First-principles data

At the r2SCAN-D4//ωB97X-D3(BJ) level, the gas-phase dissociative electron attachment e⁻ + InMe2(hfac) → InMe2⁻ + hfac (hfac: hexafluoroacetylacetonato) (remark: not checked against measurements) shows a 0 K thermochemical threshold energy of 3.20 eV.

At the CCSD(T)//ωB97X-D3(BJ) level, the gas-phase dissociative electron attachment e⁻ + SiH2(OMe) → SiH2 + OCH3⁻ (remark: not checked against measurements) shows a 0 K thermochemical threshold energy of 2.18 eV.

At the PBE0-D3(BJ)//ωB97X-D3(BJ) level, the gas-phase dissociative ionization e⁻ + VO(OMe)2 → VO(OMe) + OCH3⁺ (rearranged) + 2 e⁻ (remark: not checked against measurements) shows a 0 K thermochemical threshold energy of 11.47 eV.

At the ωB97M-V//ωB97X-D3(BJ) level, the S⁻ + Ga channel in DEA to gaseous GaS (remark: not checked against measurements) shows a 0 K thermochemical threshold energy of 1.38 eV.

At the ωB97M-V//ωB97X-D3(BJ) level, the gas-phase dissociative ionization e⁻ + SeF5 → SeF4 + F⁺ + 2 e⁻ (remark: not checked against measurements) shows a 0 K thermochemical threshold energy of 18.65 eV.

At the CCSD(T)//ωB97X-D3(BJ) level, dissociative electron capture by gaseous CF3OH to give CF3O⁻ and atomic hydrogen (parent molecule: trifluoromethanol) (remark: not checked against measurements) shows a 0 K thermochemical threshold energy of 0.59 eV.

According to B2GP-PLYP-D3(BJ)//ωB97X-D3(BJ), the gas-phase DEA channel AlH(NCO) + e⁻ → AlH + NCO⁻ (remark: not checked against measurements) has a 0 K thermochemical threshold energy of 0.37 eV.

According to B2GP-PLYP-D3(BJ)//ωB97X-D3(BJ), the reaction IrCl3Br(g) + e⁻ → IrCl2Br(g) + Cl⁻(g) (remark: not checked against measurements; a ground state's spin is unsure) has a 0 K thermochemical threshold energy of -1.29 eV.

At the PBE0-D3(BJ)//ωB97X-D3(BJ) level, dissociative ionization of gaseous IrCl(NH2) into Ir(NH2) + Cl⁺ + 2 e⁻ by electron impact (remark: not checked against measurements; a ground state's spin is unsure) shows a 0 K thermochemical threshold energy of 16.89 eV.

According to B2GP-PLYP-D3(BJ)//ωB97X-D3(BJ), the gas-phase dissociative electron attachment e⁻ + InCl2(Me-amd) → InCl2⁻ + Me-amd (Me-amd: N,N'-dimethylacetamidinato) (remark: not checked against measurements) has a 0 K thermochemical threshold energy of 0.33 eV.

At the PBE0-D3(BJ)//ωB97X-D3(BJ) level, dissociative electron capture by gaseous TaO(OH)2 to give Ta(OH)2⁻ and atomic oxygen (remark: not checked against measurements) shows a 0 K thermochemical threshold energy of 7.37 eV.

At the PBE0-D3(BJ)//ωB97X-D3(BJ) level, the gas-phase ion-pair formation e⁻ + SiH3(CH2tBu) → SiH3⁻ + CH2tBu⁺ (rearranged) + e⁻ (remark: not checked against measurements) shows a 0 K thermochemical threshold energy of 8.57 eV.

According to ωB97M-V//ωB97X-D3(BJ), the gas-phase dissociative ionization e⁻ + HfCl4(thf) → HfCl3(thf) + Cl⁺ + 2 e⁻ (thf: tetrahydrofuran) (remark: not checked against measurements) has a 0 K thermochemical threshold energy of 18.16 eV.

According to r2SCAN-D4//ωB97X-D3(BJ), the gas-phase electron-impact dissociative ionization e + SnF(OH)2 → SnF(OH)⁺ + OH + 2e (remark: not checked against measurements) has a 0 K thermochemical threshold energy of 11.82 eV.

According to r2SCAN-D4//ωB97X-D3(BJ), the gas-phase dissociative ionization e⁻ + As(OEt)3 → As(OEt)2⁺ + OEt + 2 e⁻ (remark: not checked against measurements; a structure keeps a stray imaginary mode) has a 0 K thermochemical threshold energy of 9.80 eV.

At the PBE0-D3(BJ)//ωB97X-D3(BJ) level, the gas-phase dissociative electron attachment e⁻ + ReO2Me → ReO2⁻ + CH3 (remark: not checked against measurements) shows a 0 K thermochemical threshold energy of 0.97 eV.